Calculated properties

## hydroxylated monoclinic ZrO2(-111), with 4.5 bridging OH per nm², surface Zr atom (bonded to 6 O, and to O of the adsorbate; 1.3 Å below the adsorbate-free surface's top heavy atom) beside the adsorbed product of the step O-Zr(C5H5)(NMe2)2* + H2O → O-Zr(C5H5)(NMe2)(OH)* + HNMe2 (earlier: ZrCp(NMe2)3 binds at O-H and loses NMe2 as HNMe2), coverage 0.75 per nm²
HSE06 ΔSCF on r2SCAN+rVV10 geometries results
remark: its lab check passed, but had no case like this; its calibration, in a metal, may not carry over; the product may have lower forms; less sure for a transition metal in a compound
Zr 3d5/2 XPS peak position on a binding-energy scale zeroed at the adsorbate-free surface's vacuum level and calibrated with one measured line: 186.43 eV